Calculated properties

[r2SCAN+rVV10] Hf2NiSi2 (C2/m, no. 12), neutral V_Hf (8-fold site), 30-atom host supercell, chemical potentials taken from the elemental phases (remark: doubtful: it includes the strain energy of another functional's geometry): formation energy = 4.15 eV
[DD-RSH-CAM] Ca2SeTe (P4/mmm, no. 123), neutral V_Ca (next to 2 Se and 4 Te), calculated in a cell of 32 atoms (remark: doubtful): net spin moment of the cell = 2 μB
[DFT-PBEsol] MgGa2Se2Te2 (P1, no. 1), Cu_Mg, 1/5 substitution: substitution energy = 2.19 eV
[PBEsol+DMFT] MnFeAs (110) (F-43m, no. 216), 7.7 Å thick film: largest lasting moment of a d shell in the paramagnet = 3.295 μB, largest instantaneous moment of a d shell = 3.509 μB
[DFT-PBEsol] MnCr2GeTe6 (R3, no. 146), Sn_Cr (site 1 of 2), 1/6 substitution: density of states within about 0.4 eV of the Fermi level = 0.487 states/eV per atom, spin polarisation near the Fermi level = 20.43 %, net spin moment of the cell = 23.46 μB, largest spin moment on one atom = 3.343 μB
[TM] PdPtNi2Ge2 (P4mm, no. 99), Cu_Pd, 1/4 substitution: density of states within about 0.4 eV of the Fermi level = 0.298 states/eV per atom
[MACE-MPA-0+D3(BJ) (machine-learned potential)] calcium metatantalate (010) (C2/m, no. 12), 3.8 Å thick film: surface energy = 0.97 J/m2
[HSE12s] V2MnPd8, (100)-cut slab, about 13 Å thick, orientation given in the ordered crystal's axes, with gold in place of the outermost palladium: net magnetic moment = 0.91 μB/atom
[PET-OMat-S (machine-learned potential)] Y2NCl3 (Pbcn, no. 60), neutral V_Cl (3-fold site), 24-atom host supercell, chemical potentials taken from the elemental phases: formation energy = 3.81 eV
[DFT-r2SCAN] Fe2Pt5Ni5 (C2/m), neutral Pt vacancy (next to 2 Fe, 7 Ni and 3 Pt), 36-atom cell: mean outward shift of the defect site's first shell of neighbours = -0.058 Å, largest shift of a host atom = 0.163 Å
[DFT-PBEsol] LaY2Sc2 (100) (P4/mbm, no. 127), 9.1 Å thick film: surface energy = 1.00 J/m2
[r2SCAN+rVV10] SnSb4Se7 (P2_1/m, no. 11), neutral He_i, calculated in a cell of 48 atoms: largest shift of a host atom = 0.098 Å
[DFT-PBEsol] Rh4CoNi4 (100) (I4/mmm, no. 139), 7.6 Å thick film: mean distance to the nearest neighbour = 2.446 Å, distance between the film's outermost nuclei = 6.400 Å, shortest distance between two atoms = 2.375 Å
[r2SCAN+D3(BJ)] InRhF6 (C2/m, no. 12), 2D slab, 1-layer-thick film: formation energy = -2.18 eV/atom
[DFT-r2SCAN] Cd2Hg3Zn3Te8 (P-4, no. 81), Sb_Zn (site 2 of 2), 1/6 substitution: lattice constant a = 6.528 Å, lattice constant c = 12.70 Å, mean distance from the doped site to its 4 nearest neighbours = 2.991 Å, change in volume per atom = 3.466 %
[DFT-PBEsol] Cu2P (P4/nmm): lowest optical phonon at the zone centre (negative if imaginary) = 48.73 cm⁻¹